DFT results

Task: estimate the GGA-PBEsol result for polar orthorhombic (Pca21) Hf0.5Zr0.5O2 with Ga on 9.38% of the cation sites and V on 9.38% of the cation sites (stress-free, one quasi-random Hf13Zr13Ga3V3O64 cell, single domain, axis 1 the long one and 3 along the polarization as counted from fluorite) (remark: not checked against measurements).
Answer: stiffness coefficient C11 235 GPa, stiffness coefficient C22 336 GPa, stiffness coefficient C33 342 GPa, stiffness coefficient C23 128 GPa, stiffness coefficient C13 77 GPa and stiffness coefficient C12 98 GPa

Q: What does r²SCAN give for polar orthorhombic (Pca21) HfO2 with La on 12.5% of the cation sites, Ce on 6.25% of the cation sites and compensating vacancies on 3.12% of the O sites (stress-free, one quasi-random Hf26La4Ce2O62 cell, single domain, axis 1 the long one and 3 along the polarization as counted from fluorite) (remark: not checked against measurements; the polar phase is strongly distorted)?
A: The stiffness coefficient C11 is 313 GPa, the stiffness coefficient C22 is 369 GPa, the stiffness coefficient C33 is 367 GPa, the stiffness coefficient C23 is 133 GPa, the stiffness coefficient C13 is 103 GPa and the stiffness coefficient C12 is 120 GPa.